DFT results

## lithium tetrachlorogallate (No. 12), nanosheet, layer number N = 1
HSE06@PBE results
ionization potential: 8.78 eV

## In₅AlAs₆ (No. 8), (010)-oriented surface, film 12.8 angstroms in thickness
PBE results
ionization potential: 4.82 eV